Calculated properties

Formula	Symmetry	System	Theory	Remark	Surface energy [J m-2]
La2MnHfO6(011) surface	P21/c	-	r²SCAN+U	-	1.26
Li2NiSi(113) surface	P42/mmc	without spin polarization	r²SCAN	-	0.92
PON(10-11) surface	R32	-	r²SCAN	-	1.00
Sc3Se4	Pm-3m	(310) surface	r²SCAN	-	0.65
Ru3IrSb9Te3(13-41) surface	R3	-	r²SCAN	may be polar	0.99
In3SnO6(21-31) surface	R-3	-	r²SCAN	-	0.64
Pb2In2S5(20-1) surface	C2/m	-	r²SCAN	-	0.24
ZnTi3O7(3-2-12) surface	R3	-	r²SCAN	-	1.02